DFT results

crystal	system	method	remark	C 1s binding energy (referenced to the vacuum level of the adsorbate-free surface, calibrated to one measured line) [eV]
α-cristobalite SiO2(101) surface with 4.9 single silanol groups per nm²	C atom (in C5H5Mg; bonded to H, 2 C and Mg; one of 5 alike) of the adsorbed product of the step O-H* + MgCp2 → O-Mg(C5H5)* + CpH, coverage 0.61 per nm²	HSE06 ΔSCF on r2SCAN+rVV10 geometries	its lab check passed, but had no case like this; the product may have lower forms	289.64